Computed values

| Formula | Symmetry | Functional | Remark | Result | lab value |
|---|---|---|---|---|---|
| Hf2ZrNbMoC5 | P6_3mc | r²SCAN | - | modulus of rigidity (G) 196 GPa; elastic modulus (E) 477 GPa | - |
| chalcopyrite BeSiN2 | - | a calculation of effective masses (r2SCAN on HSE06's structure, without spin-orbit coupling) | - | vertical energy spacing from the valence band edge to the next band below 0.01 eV | - |
| Ti2GeN | P6_3/mmc | r²SCAN | - | formation energy per atom -1.30 eV per atom | - |
| 1T-Sc2CCl2 | - | r²SCAN | - | density 3.06 g cm⁻³; formation energy with respect to competing phases -60 meV per atom; cohesion energy 5.48 eV per atom | - |
| Li2PtSi3 (10-11) surface | P6_3/mmc | r²SCAN | - | work function φ 4.25 eV | - |
| Cs3Lu3HfO8 (0001) surface | P6_3/m | r²SCAN | may be polar | surface energy 1.47 J/m2 | - |
| Zr30In5BBi18 | P-31m | r²SCAN | - | formation energy per atom -0.48 eV per atom | - |
| Li2BeO2 | Pna2_1 | HSE06 | - | computed energy band gap 7.84 eV | - |
| FeHfTe | F-43m | r²SCAN | - | computed minimum direct band gap 1.91 eV | - |
| Mn9Cu2Al5 | P4mm | r²SCAN | - | modulus of rigidity (G) 71 GPa; elastic modulus (E) 172 GPa | - |
| K2TlBiSe3 | P2_13 | r2SCAN+rVV10 | - | average volume per atom 31.6 Å³ per atom | - |
| NaMgPO4 | Pnma | r²SCAN | - | bulk modulus B 99 GPa | - |
| PtSn | Pm-3m | r2SCAN+rVV10 | - | formation energy per atom -0.19 eV per atom | PtSn (NiAs type, P63/mmc): formation enthalpy = -117 kJ/mol (298 K) |
| SnTaS3 | P1 | r2SCAN+rVV10 | - | highest magnetic moment on any atom 0.26 Bohr magnetons; saturation magnetization 0.00 T; spin polarization ratio at the Fermi energy (absolute value) 0.00 %; energy gain of the FM state over the most stable alternative spin configuration -8 meV per magnetic atom | - |
| CrSi63 | P-43m | r²SCAN | - | formation energy per atom 0.04 eV per atom | - |
| SrMg2Cl6 | P-31m | HSE06 | - | computed minimum direct band gap 6.87 eV | - |